DFT results

Within r2SCAN, N in place of C at the interface of Ti(0001) on 4H-SiC(0001) (3.05×10¹⁴ per cm²) (remark: the cell has a built-in field; an idealized interface; this method failed its lab check on Si and Ge) is found to have an electron injection barrier at the contact of 0.55 eV and a p-type Schottky barrier height of 2.05 eV.
Within r2SCAN with HSE06 band edges, zirconium diboride deposited on gallium nitride (000-1) (remark: this method failed its lab check) is found to have an n-type Schottky barrier of -1.17 eV and a p-type Schottky barrier of 4.32 eV.
tungsten ditelluride/palladium diselenide bilayer was studied in r2SCAN+rVV10 with HSE06 band edges (remark: this method failed a lab check: barrier for holes), where its valence band offset ΔE_v (positive if lower in WTe2) equals -1.143 eV.
Within r2SCAN, ScZn deposited on aluminum nitride (0001) is found to have an interfacial energy of 1.33 J/m2.